a-InGaZnO4 at a low density of 4.75 g/cm³, Zn atom (bonded to 3 O; 3.01 Å from the defect) at interstitial H (charge +1; as a hydroxyl; nearest metals In at 2.8 Å, In at 2.8 Å, Ga at 2.8 Å, In at 2.9 Å and Ga at 2.9 Å) by HSE06 on r2SCAN geometries (remark: such values missed their lab check; a learned potential made the glass) -> ⁶⁷Zn C_Q 51.1 MHz
amorphous In-Zn oxide (In:Zn = 1:3), Zn atom (bonded to 5 O; 3.60 Å from the defect) at an O vacancy holding one H (charge +1; as H on metal; the missing O was bonded to 1 In and 3 Zn; nearest metals Zn at 1.9 Å, In at 2.1 Å, Zn at 2.3 Å, Zn at 2.8 Å and Zn at 3.2 Å) by HSE06 on r2SCAN geometries (remark: such values missed their lab check; a learned potential made the glass) -> ⁶⁷Zn C_Q 13.0 MHz
amorphous In-Ga-Zn-O (In:Ga:Zn = 1:1:2), Zn atom (bonded to 4 O; 3.09 Å from the defect) at interstitial H (charge +1; as a hydroxyl; nearest metals Zn at 2.3 Å, Ga at 2.4 Å, Ga at 2.7 Å, Zn at 2.9 Å and Zn at 3.1 Å) by HSE06 on r2SCAN geometries (remark: such values missed their lab check; a learned potential made the glass; includes a lasting rearrangement of the glass) -> ⁶⁷Zn C_Q 20.4 MHz
amorphous In-Ga-Zn-O (In:Ga:Zn = 2:1:3), Zn atom (bonded to 4 O; 3.49 Å from the defect) at interstitial H (charge +1; as a hydroxyl; nearest metals In at 2.3 Å, Zn at 2.5 Å, In at 2.6 Å, Zn at 3.0 Å and In at 3.1 Å) by r2SCAN (remark: such values missed their lab check; a learned potential made the glass) -> ⁶⁷Zn C_Q 34.1 MHz, electric field gradient asymmetry parameter 0.80
amorphous In-Ga-Zn-O (In:Ga:Zn = 4:2:3), Zn atom (bonded to 4 O; 2.37 Å from the defect) at interstitial H (charge +1; as a hydroxyl; nearest metals Zn at 2.4 Å, In at 2.4 Å, In at 2.7 Å, In at 2.8 Å and In at 3.0 Å) by r2SCAN (remark: such values missed their lab check; a learned potential made the glass) -> ⁶⁷Zn C_Q 28.3 MHz, electric field gradient asymmetry parameter 0.83
amorphous In-Ga-Zn-O (In:Ga:Zn = 1:1:4), Zn atom (bonded to 4 O; 3.05 Å from the defect) at an O vacancy holding one H (charge +1; as H on metal; the missing O was bonded to 1 In and 2 Zn; nearest metals Zn at 1.8 Å, In at 2.0 Å, Zn at 3.0 Å, Zn at 3.1 Å and Ga at 3.1 Å) by r2SCAN (remark: such values missed their lab check; a learned potential made the glass) -> ⁶⁷Zn C_Q 29.1 MHz, electric field gradient asymmetry parameter 0.33
amorphous In-Ga-Zn-O (In:Ga:Zn = 1:3:6), Zn atom (bonded to 4 O at 1.86 to 2.04 Å), defect-free, quenched sample 3 by r2SCAN (remark: such values missed their lab check; a learned potential made the glass; the sign means little, as η is near 1) -> ⁶⁷Zn C_Q 19.5 MHz, electric field gradient asymmetry parameter 0.90
amorphous gallium zinc oxide with an atomic Ga:Zn ratio of 1:5, Zn atom (bonded to 4 O; 3.64 Å from the defect) at interstitial H (charge -1; as H on metal; nearest metals Zn at 1.6 Å, Zn at 1.7 Å, Zn at 2.2 Å, Zn at 2.8 Å and Zn at 3.2 Å) by HSE06 on r2SCAN geometries (remark: such values missed their lab check; a learned potential made the glass; usually not the lowest form at this charge; includes a lasting rearrangement of the glass) -> ⁶⁷Zn C_Q -13.5 MHz
amorphous In-Ga-Zn oxide (In:Ga:Zn = 5:1:6), Zn atom (neighbours O at 1.92, 1.97, 2.10 and 2.35 Å; H at 1.64 Å; nearest metal Zn at 2.78 Å; 1.64 Å from the defect) at an O vacancy holding two H (charge 0; as two H on metals; the missing O was bonded to 1 In and 3 Zn; nearest metals Zn at 1.9 Å, Zn at 1.9 Å, In at 2.1 Å, Zn at 2.2 Å and In at 3.6 Å) by LAK on r2SCAN geometries (remark: such values missed their lab check; a learned potential made the glass) -> ⁶⁷Zn C_Q -19.2 MHz, electric field gradient asymmetry parameter 0.65
amorphous In-Ga-Zn oxide (In:Ga:Zn = 1:3:2), Zn atom (bonded to 4 O; 3.52 Å from the defect) at interstitial H (charge -1; as H on metal; nearest metals Zn at 1.9 Å, In at 1.9 Å, Ga at 2.6 Å, In at 2.8 Å and Zn at 2.8 Å) by r2SCAN (remark: such values missed their lab check; a learned potential made the glass; usually not the lowest form at this charge; includes a lasting rearrangement of the glass) -> ⁶⁷Zn C_Q 17.7 MHz, electric field gradient asymmetry parameter 0.89
amorphous In-Ga-Zn-O (In:Ga:Zn = 1:2:1), Zn atom (bonded to 4 O; 3.98 Å from the defect) at an O vacancy (charge +2; the missing O was bonded to 2 Ga and 1 Zn; nearest metals Zn at 2.2 Å, Ga at 2.3 Å, Ga at 2.6 Å, Zn at 3.3 Å and Zn at 3.5 Å) by HSE06 on r2SCAN geometries (remark: such values missed their lab check; a learned potential made the glass) -> ⁶⁷Zn C_Q -20.7 MHz